{"compound": "orthorhombic TiHfO4", "space_group": "No. 31", "method": "PBE", "computed lowest direct bandgap [eV]": 3.485}
{"compound": "orthorhombic VTaP2", "space_group": "No. 44", "method": "vdW-DF", "remark": "doubtful", "electronic density of states near the Fermi level (within about 0.2 eV) [states/eV per atom]": 0.231}
{"compound": "SnGeCSiO8", "space_group": "Imm2", "method": "PBEsol", "low-frequency dielectric constant": 9.5}
{"compound": "hexagonal WTaS4", "space_group": "No. 187", "system": "niobium at the tantalum position, (0001)-oriented, in-plane biaxial strain of +1%, 1 of 4 sites doped", "method": "PBE+D3(BJ)", "electronic density of states near the Fermi level (within about 0.4 eV) [states/eV per atom]": 0.334}
{"compound": "rhombohedral Al4GaSb5", "space_group": "No. 160", "system": "(11-20)-oriented surface, 8.7 Å thin film", "method": "PBE+D3(BJ)", "ionisation energy [eV]": 4.80}
{"compound": "orthorhombic GaScN2", "space_group": "No. 31", "method": "PBEsol", "mass density [g/cm³]": 4.689, "average nearest-neighbour interatomic distance [angstrom]": 1.980, "a [angstrom]": 3.337, "cell length b [angstrom]": 5.908, "unit cell dimension c [angstrom]": 5.127, "average bond length from Sc to its 4 closest atoms [angstrom]": 2.085}
{"compound": "C", "system": "sheet", "method": "r²SCAN", "remark": "doubtful", "work function Φ [eV]": 4.30}
{"compound": "monoclinic InAl3P2AsSb", "space_group": "No. 6", "method": "r²SCAN", "remark": "doubtful", "CBM effective mass [mₑ]": 0.32}